{"formula": "wurtzite GaN", "sg": "P63mc", "case": "B on Ga's site next to Mn on Ga's site, charge +1, spin 3/2, about C1 symmetry, nucleus: Ga with 4 N at 1.94 to 1.98 Å, 3.12 Å from the atom with the most spin", "xc": "PBEsol on HSE06 geometries", "CQ(⁶⁹Ga) [MHz]": 11.8, "local spin population from Voronoi analysis [electrons]": 0.014}
{"formula": "β-gallium oxide", "sg": "C2/m", "case": "Ag atom occupying a Ga lattice site, charge -1, spin 1/2, on the Ga site with 6 O at a mean 2.00 Å, about C1 symmetry, nucleus: Ga with 6 O at 1.90 to 2.09 Å, 3.08 Å from the atom with the most spin", "xc": "HSE06", "CQ(⁶⁹Ga) [MHz]": 8.05, "asymmetry of the EFG tensor": 0.20, "local spin population from Voronoi analysis [electrons]": -0.001, "s-orbital spin population in the atom's PAW sphere [electrons]": -0.001, "p-projected spin magnetization within the atom's PAW sphere [electrons]": -0.001}